ωB97X-D3(BJ) run on gaseous W(SiHCl2)Cl4 finished: dipole moment μ = 1.67 D
r2SCAN+rVV10 run on Ti-doped t-ZrO2 (P42/nmc, 6.25% Ti on cation sites), in-plane cell vectors of the polar phase's (111) plane scaled by +3% biaxial strain, own orientation of lowest energy, one special quasi-random Zr30Ti2O64 cell (remark: not checked against measurements; the tetragonal cell is distorted, and is tetragonal only on average) finished: mean optical dielectric constant = 5.08
transition-state theory on r2SCAN+rVV10 run on clean W(110) surface, reaction Hf(NMe2)4 → C8H23HfN4* + H* (by C-H scission; Hf(NMe2)4 = tetrakis(dimethylamido)hafnium) at a full inhibitor layer of iodoethane (bound by EtI → C2H4* + I* + ½ H2; 2.7 per nm²), less one molecule per cell,, cell footprint 1.48 nm², gas pressure set to 10 Pa (remark: not checked against measurements; assumes that the H is carried off; the inhibitors move aside, over an unknown barrier; the reference layer relaxed to a lower form; with estimated vibrations) finished: base-10 logarithm of the per-site net rate in s⁻¹ at 150 °C, assuming no competing reactions = -1.7, base-10 logarithm of the per-site net rate in s⁻¹ at 250 °C, assuming no competing reactions = -2.7, base-10 logarithm of the per-site net rate in s⁻¹ at 350 °C, assuming no competing reactions = -3.3
PBEsol ΔSCF on r2SCAN+rVV10 geometries run on clean Cu(111) surface, Cl atom (in Cl3MoO; bonded to Mo, and to 2 Cu of the surface) of reacted MoOCl4 (split into Cl3MoO (on Cu) and Cl (on Cu)), surface concentration Γ = 1.14 nm⁻² (remark: not checked against measurements; other products may be lower) finished: Cl 2p3/2 XPS chemical shift referenced to Cl bonded to Mo in the free MoOCl4 molecule after addition of the adsorbate-free surface's work function = -2.37 eV
PBE0-D3(BJ)//ωB97X-D3(BJ) run on e + ZnCl(NSi2H6) → Cl + Zn(NSi2H6)+ + 2e (dissociative ionization, gas phase) (remark: not checked against measurements) finished: thermochemical onset at 0 K = 12.64 eV
HISS run on interstitially incorporated O2 molecule in amorphous-phase InGaZnO4, site bordering a void, molecular O2 with S = 1 for q = 0, O–In bond length 2.62 Å, other O without metal bonds (remark: a learned potential made the glass; not checked against measurements, and a related check on crystals missed; one site in one model) finished: (0/1−) defect level below the bottom of the conduction band = 1.08 eV
LAK on r2SCAN geometries run on a-InGaZnO (In:Ga:Zn = 10:1:1), O atom (bonded to 3 In and 1 Zn; 3.54 Å from the defect) at interstitial H (charge +1; as a hydroxyl; nearest metals In at 2.6 Å, In at 2.6 Å, Ga at 2.7 Å, In at 3.1 Å and Zn at 3.2 Å) (remark: such values missed their lab check; a learned potential made the glass) finished: electric quadrupole coupling constant C_Q of the O-17 nucleus = -2.67 MHz
r2SCAN on HSE06 geometries run on monoclinic hafnium(IV) oxide, interstitial tungsten atom, charge -3, spin 1/2, about C1 symmetry, nucleus: O with 3 Hf at 2.05 to 2.09 Å, 3.0 Å from the atom with the most spin (remark: this charge is never the stable one) finished: eQV_zz/h at the ¹⁷O nucleus = 0.76 MHz, net spin within the atom's Voronoi cell = 0.084 electrons
r2SCAN+rVV10 run on amorphous Al2O3 with 7.2 OH per nm², I atom (no bond to the surface; accepting 3 H bonds from O) of reacted HI (split into I (with no bond to the surface) and H (on O)), coverage 0.90 per nm² (remark: one small patch, and a learned potential made the glass; the surface is metastable, as it has a lower form; other products may be lower) finished: length of the shortest hydrogen bond accepted from O (H to acceptor) = 2.27 Å, vertical position with respect to the top non-H surface atom prior to adsorption = 0.0 Å
harmonic transition-state theory on rev-vdW-DF2 run on the reaction Ru(CH2C(CH)CH2)* → Ru* + CH2C(CH)CH2* on Al-terminated RuAl(100) (remark: this method missed its lab check on barriers) finished: log10(k_f/s⁻¹) at 200 °C = 4.1, log10(k_f/s⁻¹) at 300 °C = 5.6, log10(k_f/s⁻¹) at 400 °C = 6.6, base-10 logarithm of the per-site reverse rate constant in s⁻¹ at 300 °C and unit coverages = 6.3
PBE0-D3(BJ)/SMD//B3LYP-D4 run on process HF + Si(OH)2(CH2SiH3)2 → SiH3(CH3) + SiF(OH)2(CH2SiH3) in the aqueous phase, undissociated solutes at 1 mol L⁻¹ in pure water, no explicit solvent molecules (remark: checked against only a few measurements; the continuum hydrates HF too weakly) finished: ΔG at 25 °C = -128.5 kJ mol⁻¹
LAK on r2SCAN geometries run on In-Zn-O in the amorphous phase (In:Zn at. ratio 1:1), O atom (neighbours Zn at 1.93 Å (which has 4 O), In at 2.06 Å (3 O), In at 2.17 Å (5 O); 3.54 Å from the defect) at an O vacancy (charge +1; the missing O was bonded to 3 In; nearest metals In at 1.9 Å, In at 2.1 Å, In at 2.7 Å, Zn at 3.0 Å and Zn at 3.3 Å) (remark: not checked against measurements; a learned potential made the glass; this form is never the stable one in HSE06) finished: A_iso(¹⁷O) = -26.0 MHz, oxygen-17 principal hyperfine parameter A of smallest magnitude = -13.2 MHz, ¹⁷O hyperfine coupling A_yy (intermediate-magnitude principal value) = -13.6 MHz, principal ¹⁷O hyperfine coupling constant of largest magnitude = -51.1 MHz
RPBE on rescaled rev-vdW-DF2 geometries run on inward diffusion of O at the Al/Sc-terminated Al3Sc(111) surface, the most weakly bound atom of an adsorbed layer of 10.3 O atoms/nm² (9 per cell), with the others left on the surface, from its most stable site on the surface to that up to 2.15 Å deep (remark: not checked against measurements; the layer reconstructs the surface, and other reconstructions may be lower) finished: overall barrier height excluding zero-point energy = 1.46 eV
HSE06 run on Pb2ZrTiO6 [R3m], N on O's site, on the 9b site with 1 Zr + 1 Ti + 1 Pb neighbours at a mean 2.19 Å (remark: the host's gap is unsure; not checked against measurements) finished: (4+/1−) defect level above the top of the valence band = 1.31 eV, (4+/1−) defect level below the bottom of the conduction band = 2.62 eV
r2SCAN+rVV10 run on initially clean anatase TiO2(101) after adsorption of 7.8 HCl/nm², 1.16 nm² slab cell finished: HOMO level of the slab's upper half relative to vacuum = -8.14 eV, lowest unoccupied state in the upper half of the slab, referenced to the vacuum level = -5.85 eV
HSE06 run on low quartz (silicon(IV) oxide), mercury at the silicon position, M_tot = 1 μ_B at q = +1, M_tot = 0 μ_B at q = 0 (remark: it has rearranged away from the named sites; the same atoms are lower as another defect; such values missed their lab check) finished: full width at half maximum of the emission band at 0 K for electron capture at charge +1 = 0.61 eV